Simulation summary

the ZrTa₂C₃ (001) surface (I4/mmm) (13.5-Å-thick slab) was studied in r2SCAN, where its density of states N(E) averaged over approximately EF ± 0.2 eV equals 0.330 states/eV per atom.